First-principles data

| crystal | symmetry | case | functional | remark | result |
|---|---|---|---|---|---|
| rhombohedral Mg₂HfTiO₆ | R3, no. 146 | - | DFT (r2SCAN) | - | formation energy -3.32 eV/atom |
| rhombohedral Ti₂CuAl₃ | R3̄m, no. 166 | +2.25% biaxial strain in the (11-20) plane | r2SCAN+D3(BJ) | - | density of states within about 0.2 eV of the Fermi level 0.468 states/eV per atom; spin polarisation near the Fermi level -42.43 %; largest spin moment on one atom 0.820 μB; energy relative to the unstrained cell 13.70 meV/atom; mean in-plane stress, positive in tension 6.302 GPa |
| filled beta-cristobalite-type CsTaN₂ | - | - | DFT-LDA | - | shear modulus (Hill average) 31.85 GPa; Young's modulus (Hill average) 87.47 GPa; elastic constant C11 141.8 GPa; elastic constant C12 101.4 GPa; elastic constant C44 43.23 GPa |
| orthorhombic BaLuAgSe₃ | Cmcm, no. 63 | - | DFT (PBEsol) | without LO-TO splitting | highest zone-center phonon 185 cm-1 |
| monoclinic Sr₂Sb₂O₅ | C2/m, no. 12 | - | MACE-MPA-0 (machine-learned potential) | without LO-TO splitting | highest zone-center phonon 613 cm-1 |
| tetragonal SrHgIn₂Ge | I4mm, no. 107 | -2.4% biaxial strain in the (110) plane | DFT (PBEsol) | - | strain normal to the (110) plane 2.859 % |
| tetragonal CuAl₃P₂Se₂ | P4̄m2, no. 115 | - | HSEsol | - | calculated smallest direct gap 1.860 eV |
| trigonal Sn₂S₂SeTe | P3m1, no. 156 | -0.5% uniaxial strain along [1-100] | rVV10 | - | lowest optical phonon at the zone centre (negative if imaginary) 24.29 cm⁻¹ |